{"formula": "Bi2AgSe3Cl", "sg": "P2_1/m, No. 11", "case": "(010)-oriented surface, 6.1 Å thick film", "xc": "HISS", "ionization energy [eV]": 6.1}
{"formula": "Al8LaMg3", "sg": "P3, No. 143", "case": "neutral magnesium-on-aluminum antisite defect (MgAl) (site 2 of 4), 36-atom simulation cell", "xc": "LDA+SOC", "density of states within about 0.4 eV of the Fermi level [states/eV per atom]": 0.446}
{"formula": "CaCuBi", "sg": "P4/nmm", "xc": "hybrid DFT (HSE06)", "calculated band gap [eV]": 0.0}
{"formula": "Al2Ni9Mo", "sg": "P4/mmm, No. 123", "xc": "DFT-PBEsol", "lattice constant a [Å]": 3.546, "lattice constant c [Å]": 10.57}
{"formula": "SnCu2Au2", "sg": "P4/mbm, No. 127", "case": "neutral gold vacancy (VAu), 30-atom simulation cell", "xc": "HSEsol", "density of states within about 0.4 eV of the Fermi level [states/eV per atom]": 0.233}
{"formula": "PdRhLaSbAs", "sg": "P4/nmm, No. 129", "case": "neutral interstitial carbon atom (C_i), 30-atom simulation cell", "xc": "MS-PBEl", "density of states within about 0.4 eV of the Fermi level [states/eV per atom]": 0.427}
{"formula": "Mg2BaS3", "sg": "Immm, No. 71", "case": "neutral magnesium vacancy (VMg), 30-atom simulation cell", "xc": "DFT (LDA)", "net spin moment of the cell [μB]": 0.002, "largest spin moment on one atom [μB]": 0.000}
{"formula": "Mo11HfGe4", "sg": "C2, No. 5", "case": "middle impurity pair", "xc": "DFT (r2SCAN)", "remark": "doubtful", "interaction energy of the pair (negative for attraction) [eV]": 0.200}